β-SiC, vacancy on the silicon sublattice adjacent to a carbon-on-silicon antisite defect, 3C polytype, charge -1, spin 3/2, about Cs symmetry, nucleus: C with 3 Si at 1.83 Å, 3.62 Å from the atom with the most spin
functional: DD-PBE0 on HSE06 geometries
isotropic ¹³C hyperfine coupling constant: 43.9 MHz
dipolar part of the ¹³C hyperfine interaction, (A∥ − A_iso)/2: 15.9 MHz
site spin magnetisation (Voronoi-cell integration): 0.549 electrons

diamond (C), zinc substitutional, charge 0, spin 1, about C2v symmetry, nucleus: C with 4 C at 1.54 to 1.55 Å, 2.53 Å from the atom with the most spin, mean of 2 alike
functional: DD-PBE0 on HSE06 geometries
isotropic ¹³C hyperfine coupling constant: 3.07 MHz
dipolar part of the ¹³C hyperfine interaction, (A∥ − A_iso)/2: -0.53 MHz
site spin magnetisation (Voronoi-cell integration): 0.011 electrons